- TiCoAl2 [R-3m]: EAM (force field) lowest zone-center optical phonon frequency (negative if imaginary) 72.68 cm^-1
- CoNi2Zn [R-3m]: MACE-MPA-0 (machine-learned potential) lowest zone-center optical phonon frequency (negative if imaginary) 96.58 cm^-1
- TaPt2 [I4/mmm]: LDA lowest zone-center optical phonon frequency (negative if imaginary) 112.4 cm^-1
- Cs2KIrH6 [Fm-3m]: PET-MAD-S 1.6 (machine-learned potential) lowest zone-center optical phonon frequency (negative if imaginary) 77.67 cm^-1
- Cd5SSe4 [I-4]: GGA-PBEsol lowest zone-center optical phonon frequency (negative if imaginary) 46.72 cm^-1
- Ir4Ni [R-3m]: PET-OMat-S (machine-learned potential) lowest zone-center optical phonon frequency (negative if imaginary) 65.79 cm^-1
- TaNi5 [C2/m]: EAM (force field) lowest zone-center optical phonon frequency (negative if imaginary) 138.8 cm^-1
- Ga2AlNAs2 [Cm]: MACE-MPA-0 (machine-learned potential) lowest zone-center optical phonon frequency (negative if imaginary) 82.15 cm^-1
- HfTa2NbN4 [P3m1]: PET-OMat-S (machine-learned potential) lowest zone-center optical phonon frequency (negative if imaginary) 87.83 cm^-1
- Mg3Ir2Ag [P4/mmm]: PET-OMat-S (machine-learned potential) lowest zone-center optical phonon frequency (negative if imaginary) 84.08 cm^-1
- Hf4O [Fdd2]: MACE-MPA-0 (machine-learned potential) lowest zone-center optical phonon frequency (negative if imaginary) 58.22 cm^-1
- Hf3ZrPd2 [P4mm]: PET-OMAD-S (machine-learned potential) lowest zone-center optical phonon frequency (negative if imaginary) 61.20 cm^-1